Simulation summary

Crystal	Symmetry	Theory	γ_surf [J m-2]
ZrFeCo(010) surface	Imma, #74	DFT-r2SCAN	2.52
TaMn3(01-12) surface	P3m1, #156	DFT-r2SCAN	2.56